monoclinic Ti5MoIr6 in Pm, +1.5% biaxial strain in the (010) plane by PET-OMAD-S (machine-learned potential) → strain energy per atom 6.746 meV atom⁻¹, average in-plane stress (tensile positive) 4.769 GPa
orthorhombic HfO2 in Pca2_1, +1.5% biaxial strain in the (001) plane, other dimensions held by CHGNet 0.3.0 (machine-learned potential) → strain energy per atom 5.344 meV atom⁻¹, average in-plane stress (tensile positive) 4.971 GPa
Ge3Si5 in Amm2, -0.8% uniaxial strain along [010] by DFT-LDA → strain energy per atom 0.671 meV atom⁻¹, uniaxial normal stress (compression negative) -1.258 GPa
NbMoS4 in P-3m1, -1.6% biaxial strain in the (0001) plane by PBE+D3(BJ) → strain energy per atom 8.119 meV atom⁻¹, average in-plane stress (tensile positive) -4.389 GPa
ScSr2TaO6 in Pmm2, +1.5% uniaxial strain along [100], other dimensions held by GGA-PBE → strain energy per atom 2.810 meV atom⁻¹, uniaxial normal stress (compression negative) 4.526 GPa
ε-MoO3, -0.5% uniaxial strain along [010] by DFT-LDA → strain energy per atom 0.250 meV atom⁻¹, uniaxial normal stress (compression negative) -1.286 GPa
tetragonal Cs2PdI6 in I4/mmm, -0.5% biaxial strain in the (001) plane by MACE-MPA-0 (machine-learned potential) → strain energy per atom 0.179 meV atom⁻¹, average in-plane stress (tensile positive) -0.130 GPa
cubic MgLaHg2 in Fm-3m, +2% uniaxial strain along [110], other dimensions held by PET-OMat-S (machine-learned potential) → strain energy per atom 2.084 meV atom⁻¹, uniaxial normal stress (compression negative) 1.274 GPa
orthorhombic Cu3AsS4 in Pmn2_1, +0.5% biaxial strain in the (001) plane by PET-OMat-S (machine-learned potential) → strain energy per atom 0.450 meV atom⁻¹, average in-plane stress (tensile positive) 0.774 GPa
Pt3TeS2Se3, nanosheet, +2% biaxial strain in its plane by GGA-PBEsol → strain energy per atom 9.116 meV atom⁻¹, mean in-plane 2D stress (positive = tensile) 1.847 N/m
Fe5ZnO8 in F-43m, +1.2% uniaxial strain along [110] by PET-OMat-S (machine-learned potential) → strain energy per atom 0.865 meV atom⁻¹, uniaxial normal stress (compression negative) 1.967 GPa
brownmillerite Sr2In2O5, -2% uniaxial strain along [001] by SevenNet-l3i5 (machine-learned potential) → strain energy per atom 2.441 meV atom⁻¹, uniaxial normal stress (compression negative) -2.389 GPa